* 3C-SiC in F-43m, Cd on Si's site, charge -2, no free-carrier scattering, 1e20 defects/cm³: PBEsol (partly with r2SCAN force constants) + T-matrix and Boltzmann transport (remark: the same calculation in r2SCAN missed its lab check on dopants that give free carriers; from a small supercell, whose images affect the defect strongly) average phonon-defect scattering rate at 2 THz due to the mass difference only 0.89 ns⁻¹, average phonon-defect scattering rate at 3 THz due to the mass difference only 7.3 ns⁻¹, average phonon-defect scattering rate at 4 THz due to the mass difference only 56 ns⁻¹, average phonon-defect scattering rate at 6 THz due to the mass difference only 260 ns⁻¹, average phonon-defect scattering rate at 8 THz due to the mass difference only 76 ns⁻¹, average phonon-defect scattering rate at 12 THz due to the mass difference only 61 ns⁻¹